Computed values

crystal	symmetry	system	functional	ionization energy [eV]
CaSn2S3(110) surface	I4/mmm	d_slab = 5.7 Å	r2SCAN+SOC	4.44
CaB2C2	I4/mcm	(100) surface, 5.3 Å film	r2SCAN	4.85
MgI2	R-3m	2D sheet, 1-layer slab	r2SCAN+rVV10	6.73
SrAuBi(11-20) surface	P6_3mc	d_slab = 7.2 Å	mTASK	3.19
Tl2ZnSiTe4(100) surface	I-42m	d_slab = 8.3 Å	PBEsol	5.32
Ag2SnSe3(010) surface	Cmc2_1	d_slab = 11.0 Å	HLE16	6.99
ZnSnAsSb(010) surface	Cc	d_slab = 4.3 Å	LDA	5.04
SrPtH4(001) surface	Immm	d_slab = 3.5 Å	r2SCAN	5.95
GeO	-	2D sheet	PBEsol	5.72
K2Sn3Te5(010) surface	C2/m	d_slab = 9.0 Å	PBEsol+D3(BJ)	4.41
GaTaO4(100) surface	I4_1md	d_slab = 9.8 Å	HSE06	8.41
KZn4P3(11-20) surface	R-3m	d_slab = 4.0 Å	HSE06	4.60